amorphous HfO₂ with 6.7×10¹⁴ OH/cm², bis(ethylbenzene)molybdenum adsorbed, 1.19 nm² cell by HSE06-D3(BJ)//r²SCAN+rVV10 (remark: not checked against measurements; crowded by its periodic images; one patch of a glass that a learned potential made) → adsorption energy for molecular (undissociated) adsorption, negative if favorable -1.65 eV